Computed values

With RPBE, we obtain for AlNi (space group Pm-3m) (under equibiaxial tensile strain in the (111) plane, relaxed along the normal) (remark: past the first instability in r2SCAN) a mean in-plane true stress (at 22% biaxial strain) of 24.5 GPa.